Simulation summary

| Compound | Space group | Case | Functional | Remark | Formation energy E_f [eV] |
|---|---|---|---|---|---|
| Mo₆MnTe₆ | #12 | neutral Te-on-Mo antisite defect (Te_Mo) (site 2 of 3), 26-atom cell, from the pure elements | rVV10 | not the ground state | 2.43 |
| SrI₄ | #2 | neutral vacancy on the I sublattice (V_I) (next to 2 I and 1 Sr), 30-atom cell, Sr-rich | PBEsol | - | -0.14 |
| WCr₄Al | #216 | neutral W-on-Cr antisite defect (W_Cr), 24-atom cell, from the pure elements | PBEsol | - | 0.90 |
| HgZn4S3Te2 | Cm | neutral S vacancy (site 2 of 3), 30-atom cell, from the pure elements | HSE06 | doubtful: it includes the strain energy of another functional's geometry | 3.47 |
| MoSi₃C₄ | #1 | neutral vacancy on the C sublattice (V_C) (site 1 of 4), 32-atom cell, from the pure elements | SevenNet-0 (machine-learned potential) | - | 2.12 |
| TiRh₄Al₃ | #123 | neutral Ti-on-Al antisite defect (Ti_Al) (site 2 of 3), 32-atom cell, from the pure elements | PBEsol | - | 0.97 |
| HfTi2O6 | Cm | neutral Ti vacancy (site 2 of 2), 36-atom cell, from the pure elements | r2SCAN | - | 16.05 |
| Cd₂P₂O₇ (cadmium pyrophosphate) | #2 | neutral vacancy on the O sublattice (V_O) (site 5 of 7), 44-atom cell, from the pure elements | PBEsol | - | 4.24 |
| W₃MoSi₈ | #123 | neutral vacancy on the W sublattice (V_W) (site 1 of 2), 48-atom cell, from the pure elements | HSE06 | doubtful: it includes the strain energy of another functional's geometry | 4.12 |
| AgIn2 | Fm-3m | neutral Ag vacancy, 24-atom cell, Ag-rich | r²SCAN+rVV10 | - | 0.50 |
| Mg₂SnSiN₄ | #17 | neutral vacancy on the N sublattice (V_N) (next to 1 Si), 32-atom cell, from the pure elements | PBEsol | - | 3.17 |
| In₂Al₂N₃P | #156 | neutral vacancy on the Al sublattice (V_Al) (site 1 of 2), 32-atom cell, from the pure elements | r²SCAN+SOC | - | 4.74 |
| AgAlSe₂ (silver aluminum diselenide) | #166 | neutral Se-on-Al antisite defect (Se_Al), 28-atom cell, from the pure elements | HSE06 | doubtful: it includes the strain energy of another functional's geometry | 4.90 |
| FeCoAl | #156 | neutral Al-on-Co antisite defect (Al_Co) (14-fold site), 36-atom cell, from the pure elements | mBEEF | doubtful: it includes the strain energy of another functional's geometry | 0.08 |
| Pd12AgSn3 | P4/mmm | neutral B interstitial, 32-atom cell, from the pure elements | PBEsol | - | -0.50 |
| Ga₆Al₂As₃Sb₅ | #6 | neutral vacancy on the As sublattice (V_As) (site 3 of 3), 32-atom cell, from the pure elements | PBEsol | - | 3.14 |
| GaAlSb₂ | #21 | neutral vacancy on the Al sublattice (V_Al) (site 1 of 2), 24-atom cell, from the pure elements | HSE06 | doubtful: it includes the strain energy of another functional's geometry | 3.12 |
| Sc₂SiO₅ (scandium oxyorthosilicate) | #141 | neutral vacancy on the Sc sublattice (V_Sc), 32-atom cell, from the pure elements | SevenNet-0 (machine-learned potential) | - | 12.64 |
| Ti₃Fe₈Al | #160 | neutral vacancy on the Fe sublattice (V_Fe) (site 2 of 4), 36-atom cell, from the pure elements | MS0 | doubtful: it includes the strain energy of another functional's geometry | 2.36 |
| TaW₃Mo₄ | #47 | neutral vacancy on the W sublattice (V_W) (site 1 of 2), 32-atom cell, from the pure elements | LDA | doubtful: it includes the strain energy of another functional's geometry | 4.24 |
| ScAgZrS₄ | #74 | neutral vacancy on the Ag sublattice (V_Ag), 28-atom cell, from the pure elements | LDA | doubtful: it includes the strain energy of another functional's geometry | 1.28 |
| Ni₂Se₃ | #167 | neutral vacancy on the Ni sublattice (V_Ni), 30-atom cell, Ni-rich | vdW-DF-cx | doubtful: it includes the strain energy of another functional's geometry | 0.86 |
| AgHS | C2/m | neutral H vacancy, 24-atom cell, from the pure elements | HSE06 | doubtful: it includes the strain energy of another functional's geometry | 1.52 |
| ZrPdIn₂ | #123 | neutral Zr-on-Pd antisite defect (Zr_Pd), 32-atom cell, from the pure elements | r2SCAN | - | 1.61 |